Relaxed structures from a DFT study of these cases:
- Mg in place of one Si atom in the top plane of the Mo/Si-terminated tetragonal MoSi2(110) surface
- Mg in place of one Si atom 2.3 Å below the Mo/Si-terminated tetragonal MoSi2(110) surface
- Mg in place of one Si atom 4.5 Å below the Mo/Si-terminated tetragonal MoSi2(110) surface

They can include metastable forms, forms that only their symmetry keeps from distorting, and reference structures, such as a clean host or a free molecule. Many lattices were held, and may come from another functional. Learned potentials proposed many of the starting structures, and made any amorphous part.

A slab (1 Mg, 18 Mo and 35 Si atoms), relaxed in rev-vdW-DF2 with the first 18 atoms held:
54
Lattice="7.8727 0 0 -3.9298 6.8142 0 0 0 24.9" pbc="T T F"
Si -0.647 1.121 5.5
Mo 1.969 1.136 5.5
Si 4.585 1.15 5.5
Mo -1.965 3.407 5.5
Si 0.651 3.421 5.5
Si 3.292 3.393 5.5
Si -3.283 5.693 5.5
Si -0.642 5.664 5.5
Mo 1.974 5.678 5.5
Mo 0 0 7.773
Si 2.616 0.014 7.773
Si -1.318 2.286 7.773
Si 1.322 2.257 7.773
Mo 3.938 2.271 7.773
Si -2.612 4.529 7.773
Mo 0.004 4.543 7.773
Si 2.62 4.557 7.773
Si 1.327 6.8 7.773
Mo 1.969 1.136 10.031
Mo -1.965 3.407 10.033
Mo 1.973 5.679 10.031
Si -0.649 1.125 10.056
Si 4.588 1.147 10.052
Si 0.652 3.417 10.052
Si 3.289 3.397 10.052
Si -3.28 5.688 10.051
Si -0.645 5.669 10.052
Si 2.62 0.001 12.328
Si -1.318 2.285 12.338
Si 1.318 2.261 12.315
Mo 3.935 2.27 12.297
Si -2.617 4.539 12.328
Mo 0.007 4.545 12.297
Si 2.63 4.547 12.328
Mo -3.926 6.808 12.3
Si 1.325 6.806 12.315
Mo 1.971 1.134 14.538
Mo -1.953 3.387 14.54
Mo 1.974 5.676 14.538
Si -0.651 1.129 14.589
Si 4.579 1.14 14.594
Si 0.663 3.422 14.594
Si 3.318 3.397 14.641
Si -0.659 5.644 14.641
Si -3.277 5.683 14.691
Mo -0.064 0.111 16.782
Mo 3.869 2.174 16.788
Si -1.352 2.345 16.834
Si 1.326 2.276 16.794
Mo 0.123 4.555 16.788
Si 2.665 4.582 16.833
Si -1.357 6.803 16.832
Si 1.309 6.807 16.794
Mg -2.626 4.554 17.474

A slab (1 Mg, 18 Mo and 35 Si atoms), relaxed in rev-vdW-DF2 with the first 18 atoms held:
54
Lattice="7.8727 0 0 -3.9298 6.8142 0 0 0 24.9" pbc="T T F"
Si -0.647 1.121 5.5
Mo 1.969 1.136 5.5
Si 4.585 1.15 5.5
Mo -1.965 3.407 5.5
Si 0.651 3.421 5.5
Si 3.292 3.393 5.5
Si -3.283 5.693 5.5
Si -0.642 5.664 5.5
Mo 1.974 5.678 5.5
Mo 0 0 7.773
Si 2.616 0.014 7.773
Si -1.318 2.286 7.773
Si 1.322 2.257 7.773
Mo 3.938 2.271 7.773
Si -2.612 4.529 7.773
Mo 0.004 4.543 7.773
Si 2.62 4.557 7.773
Si 1.327 6.8 7.773
Mo 1.971 1.133 10.029
Mo 5.905 3.405 10.025
Mo 1.977 5.68 10.025
Si 4.591 1.143 10.059
Si 7.221 1.124 10.054
Si 0.655 3.415 10.056
Si 3.292 3.398 10.054
Si -0.646 5.67 10.05
Si 4.592 5.685 10.059
Si 2.608 0.029 12.329
Mo 7.866 0.001 12.292
Si 1.315 2.271 12.333
Mo 3.941 2.278 12.292
Si 6.558 2.27 12.316
Mo 0.02 4.516 12.251
Si 2.632 4.547 12.316
Si -2.584 4.548 12.351
Si 1.296 6.786 12.351
Si -0.648 1.129 14.614
Mo 1.926 1.211 14.598
Si 4.585 1.178 14.612
Mo 5.88 3.34 14.571
Si 3.286 3.398 14.614
Si 0.628 3.462 14.637
Mg -0.664 5.701 14.632
Mo 2.046 5.669 14.571
Si 4.565 5.707 14.612
Mo 7.845 0 16.814
Mo 3.952 2.295 16.814
Si 6.524 2.254 16.848
Si -2.536 4.539 16.819
Si 2.663 4.567 16.848
Si 1.28 6.739 16.819
Si 2.585 0.068 16.926
Si 1.322 2.257 16.878
Mo 0.049 4.466 16.937

A slab (1 Mg, 18 Mo and 35 Si atoms), relaxed in rev-vdW-DF2 with the first 18 atoms held:
54
Lattice="7.8727 0 0 -3.9298 6.8142 0 0 0 24.9" pbc="T T F"
Si -0.647 1.121 5.5
Mo 1.969 1.136 5.5
Si 4.585 1.15 5.5
Mo -1.965 3.407 5.5
Si 0.651 3.421 5.5
Si 3.292 3.393 5.5
Si -3.283 5.693 5.5
Si -0.642 5.664 5.5
Mo 1.974 5.678 5.5
Mo 0 0 7.773
Si 2.616 0.014 7.773
Si -1.318 2.286 7.773
Si 1.322 2.257 7.773
Mo 3.938 2.271 7.773
Si -2.612 4.529 7.773
Mo 0.004 4.543 7.773
Si 2.62 4.557 7.773
Si 1.327 6.8 7.773
Mo 1.962 1.136 10.023
Mo -1.961 3.413 10.023
Mo 1.991 5.648 9.973
Si 7.196 1.103 10.088
Si 4.576 1.166 10.056
Si 0.649 3.405 10.052
Si 3.282 3.409 10.056
Si -3.268 5.686 10.052
Si -0.612 5.681 10.087
Si 2.602 0.019 12.328
Mg 5.231 0.029 12.34
Si -1.316 2.3 12.328
Si 1.32 2.278 12.329
Mo 3.892 2.353 12.326
Mo -0.033 4.475 12.327
Si 5.244 4.542 12.329
Si 2.604 4.586 12.332
Mo -3.853 6.812 12.327
Mo 1.96 1.135 14.607
Si 7.206 1.094 14.592
Si 4.574 1.169 14.635
Mo -1.96 3.415 14.607
Si 0.647 3.41 14.628
Si 3.289 3.398 14.627
Si -3.271 5.691 14.628
Si -0.608 5.667 14.592
Mo 1.995 5.642 14.672
Mo 0.009 0.003 16.808
Mo 3.943 2.264 16.807
Mo -0.002 4.536 16.808
Si 2.613 0.017 16.852
Si 1.334 2.24 16.877
Si -1.318 2.29 16.852
Si 5.271 4.51 16.877
Si 2.614 4.568 16.891
Si 1.336 6.785 16.903
